DFT results

Task: estimate the DFT-PBEsol result for InScO3 (Imma).
Answer: compression modulus 165 GPa

Q: What does PET-OMat-S (machine-learned potential) give for Mn5Ge (Cmmm)?
A: The compression modulus is 86 GPa.

Task: estimate the DFT-PBEsol result for Rb4CdP2 (R-3m).
Answer: compression modulus 16 GPa

Q: What does DFT-r2SCAN give for MgCd3Se4 (P-43m)?
A: The compression modulus is 52 GPa.

Q: What does PET-MAD-S 1.6 (machine-learned potential) give for AgCu2InSe4 (I-42m)?
A: The compression modulus is 60 GPa.

Q: What does DFT-HSE06 give for CuHf2Bi3 (P-4m2)?
A: The compression modulus is 88 GPa.

Q: What does HSE06+D3(BJ) give for SbNSe (P21/c) (remark: doubtful: the cell isn't fully relaxed)?
A: The compression modulus is 9 GPa.

Task: estimate the PET-OMat-S (machine-learned potential) result for InHgBi2As2 (Pm).
Answer: compression modulus 29 GPa

Q: What does DFT-PBEsol give for ScAl4Sb4P (I-4)?
A: The compression modulus is 55 GPa.

Task: estimate the DFT-PBEsol result for Ag2Sb (Fm-3m).
Answer: compression modulus 75 GPa

Q: What does DFT-PBEsol give for Ti2NbC2Si (P-6m2)?
A: The compression modulus is 212 GPa.

Task: estimate the PET-MAD-S 1.6 (machine-learned potential) result for SrThI6 (R-3).
Answer: compression modulus 9 GPa

Q: What does HISS give for KRb2Cu3AsP (R3m)?
A: The compression modulus is 24 GPa.

Q: What does PET-OMat-S (machine-learned potential) give for RbLi2BiBr6 (R-3)?
A: The compression modulus is 11 GPa.

Task: estimate the DFT-PBEsol result for CuHg2GaS4 (I-4).
Answer: compression modulus 72 GPa

Task: estimate the PET-OMat-S (machine-learned potential) result for Co2P2SeS (P21).
Answer: compression modulus 141 GPa

Task: estimate the DFT-PBEsol result for SrSc2Te4 (P2/m).
Answer: compression modulus 35 GPa

Q: What does optPBE-vdW give for SrCd2TeO6 (R-3)?
A: The compression modulus is 108 GPa.

Task: estimate the DFT-HSE06 result for HfIr2B2 (I4/mmm).
Answer: compression modulus 293 GPa

Q: What does MACE-MPA-0 (machine-learned potential) give for TiPdCoGa (F-43m) (remark: doubtful: the cell is unstable against strain in DFT)?
A: The compression modulus is 176 GPa.

Task: estimate the DFT-PBEsol result for Be2Si2N3Sb (C2).
Answer: compression modulus 92 GPa

Task: estimate the DFT-PBEsol result for VW4 (R-3m).
Answer: compression modulus 300 GPa

Q: What does DFT-PBEsol give for Zr5MoC2N4 (P-6m2)?
A: The compression modulus is 257 GPa.

Q: What does DFT-PBEsol give for Cs6Au2I3Br (C2)?
A: The compression modulus is 10 GPa.

Task: estimate the PET-OMAD-S (machine-learned potential) result for RbKPdH2 (I4mm).
Answer: compression modulus 16 GPa

Task: estimate the SevenNet-0+D3(BJ) (machine-learned potential) result for K2ScSbTe2S2 (P2/m).
Answer: compression modulus 34 GPa

Q: What does DFT-r2SCAN give for ZrSi2O6 (P-31m)?
A: The compression modulus is 268 GPa.

Task: estimate the DFT-r2SCAN result for löllingite (iron diarsenide) (P = 2 GPa).
Answer: compression modulus 161 GPa

Task: estimate the DFT-PBEsol result for CdSnPAs (I212121).
Answer: compression modulus 59 GPa

Q: What does PET-OMat-S (machine-learned potential) give for Fe3Ga2Al (P4/mmm)?
A: The compression modulus is 162 GPa.

Q: What does PET-OMat-S (machine-learned potential) give for CuIn4 (Pm-3m)?
A: The compression modulus is 36 GPa.

Task: estimate the SevenNet-l3i5+D3(BJ) (machine-learned potential) result for Na2AgI3 (Immm).
Answer: compression modulus 25 GPa